encounter complex in the gas-phase protolytic reaction of WF6 with N2H4 yielding W(NH2NH)F5 and HF, singlet spin state
functional: PW6B95-D3(BJ)//ωB97X-D3(BJ)
remark: not checked against measurements
enthalpy at 298 K relative to the separated reactants: -64.2 kJ/mol

encounter complex in the gas-phase protolytic reaction of Al(CH3)2Cl with HCOOH yielding Al(HCOO)(CH3)2 and HCl, singlet spin state
functional: PBE0-D3(BJ)//ωB97X-D3(BJ)
remark: not checked against measurements
enthalpy at 298 K relative to the separated reactants: -114.3 kJ/mol

product complex of the gas-phase reaction Al(CH3CH(CH3)O)(CH3)2 + Si(OCH3)(OSiH3)3 → Al(OSi(OSiH3)3)(CH3)2 + CH3CH(CH3)OCH3, singlet; second reactant: a molecular model of a methoxy group; surface modeled: silica
functional: r2SCAN-D4//ωB97X-D3(BJ)
remark: not checked against measurements
enthalpy at 298 K relative to the separated reactants: -147.4 kJ/mol

the reactant complex of the gas-phase reaction Si(CH3)3(N(CH3)2) + Si(OH)(NH2)3 → Si(CH3)3(OSi(NH2)3) + HN(CH3)2, singlet; second reactant: a molecular model of a silanol on nitride; surface modeled: silicon nitride
functional: r2SCAN-D4//ωB97X-D3(BJ)
remark: not checked against measurements
enthalpy at 298 K relative to the separated reactants: -39.6 kJ/mol

the product complex of the gas-phase ligand exchange NiCl2 + Al(CH3)3 → Ni(CH3)Cl + Al(CH3)2Cl, triplet
functional: r2SCAN-D4//ωB97X-D3(BJ)
remark: not checked against measurements
enthalpy at 298 K relative to the separated reactants: -161.4 kJ/mol

reactant complex of the gas-phase ligand exchange SiH(N(CH3)2)3 + AlH3 → SiH2(N(CH3)2)2 + AlH2(N(CH3)2), singlet spin state
functional: ωB97M-V//ωB97X-D3(BJ)
remark: not checked against measurements
enthalpy at 298 K relative to the separated reactants: -112.1 kJ/mol

product complex for Si(OCH3)3(CH2CH2CH3) + Si(O)(OSiH3)3 → Si(OCH3)3(CH2CH2CH2) + Si(OH)(OSiH3)3 in the gas phase, doublet; second reactant: a molecular model of a non-bridging oxygen, which is an Si-O radical; surface modeled: silica
functional: PBE0-D3(BJ)//ωB97X-D3(BJ)
remark: not checked against measurements
enthalpy at 298 K relative to the separated reactants: -137.0 kJ/mol

the product complex of the gas-phase ligand exchange Ni(CH2CHCH2)Cp + AlH3 → NiH(CH2CHCH2) + AlH2Cp, singlet
functional: PW6B95-D3(BJ)//ωB97X-D3(BJ)
remark: not checked against measurements
enthalpy at 298 K relative to the separated reactants: -113.7 kJ/mol

encounter complex in the gas-phase protolytic reaction of Al(CH3)3 with N2H4 yielding Al(NH2NH)(CH3)2 and CH4, singlet spin state
functional: PW6B95-D3(BJ)//ωB97X-D3(BJ)
remark: not checked against measurements
enthalpy at 298 K relative to the separated reactants: -100.0 kJ/mol

the reactant complex of the gas-phase ligand exchange MoF5 + SiH2Cl2 → MoClF4 + SiH2ClF, doublet
functional: PBE0-D3(BJ)//ωB97X-D3(BJ)
remark: not checked against measurements
enthalpy at 298 K relative to the separated reactants: -27.8 kJ/mol

an intermediate of the gas-phase oxidative addition RhCl(PF3) + SiH2Cl2 → Rh(SiH2Cl)Cl2(PF3), triplet, with both the old and the new bonds, off the path
functional: PBE0-D3(BJ)//ωB97X-D3(BJ)
remark: not checked against measurements
enthalpy at 298 K relative to the separated reactants: -59.2 kJ/mol

reactant complex of the gas-phase protolysis Ru(EtCp)(dmpd) + HCOOH → Ru(EtCp)(HCOO) + Hdmpd, singlet; Hdmpd: 2,4-dimethyl-1,3-pentadiene, dmpd: 2,4-dimethylpentadienyl
functional: ωB97M-V//ωB97X-D3(BJ)
remark: not checked against measurements
enthalpy at 298 K relative to the separated reactants: -39.8 kJ/mol

product complex of the gas-phase ligand exchange TiBr4 + Al(N(CH3)2)3 → Ti(N(CH3)2)Br3 + Al(N(CH3)2)2Br, singlet spin state
functional: PBE0-D3(BJ)//ωB97X-D3(BJ)
remark: not checked against measurements
enthalpy at 298 K relative to the separated reactants: -180.9 kJ/mol

encounter complex in the gas-phase protolytic reaction of AlF3 with HI yielding AlF2I and HF, singlet spin state
functional: PBE0-D3(BJ)//ωB97X-D3(BJ)
remark: not checked against measurements
enthalpy at 298 K relative to the separated reactants: -45.6 kJ/mol

reactant complex of the gas-phase oxidative addition Ir(MeCp) + HI → IrH(MeCp)I, triplet state
functional: PBE0-D3(BJ)//ωB97X-D3(BJ)
remark: not checked against measurements; strong spin-orbit coupling is left out
enthalpy at 298 K relative to the separated reactants: -127.3 kJ/mol

pre-reactive complex in the gas-phase reaction of CH3CH2OH with SiCl(OSiH3)3 to give HCl and Si(OSiH3)3(OCH2CH3), singlet; second reactant: a molecular model of a chloride; surface modeled: silica
functional: ωB97M-V//ωB97X-D3(BJ)
remark: not checked against measurements
enthalpy at 298 K relative to the separated reactants: -30.5 kJ/mol